{"compound": "Ca4Sb2Te", "space_group": "I-42d", "system": "(001) surface", "method": "r2SCAN+rVV10", "specific surface energy [J/m2]": 0.81}
{"compound": "Lu2WO6", "space_group": "P2/c", "method": "hybrid DFT (HSE06)", "calculated minimum direct band gap [eV]": 4.75, "bandgap calculated with spin–orbit coupling (SOC) [eV]": 4.66}
{"compound": "YHgCd2", "space_group": "Cmcm", "system": "(010) surface", "method": "DFT (r2SCAN)", "work function Φ [eV]": 3.90}
{"compound": "InSbTe4", "space_group": "C2/m, #12", "method": "hybrid DFT (HSE06)", "calculated band gap [eV]": 0.00}